Simulation summary

With BEEF-vdW, we obtain for SrCa3S4 [P4/mmm] (+1.5% uniaxial strain along [110], other dimensions held) a lowest optical phonon at the zone centre (negative if imaginary) of 71.75 cm⁻¹.

With HSE06+D3, we obtain for 3R-WS2 [No. 160] (+4.5% [11-20]/[0001] shear strain) a lowest optical phonon at the zone centre (negative if imaginary) of 308.8 cm⁻¹.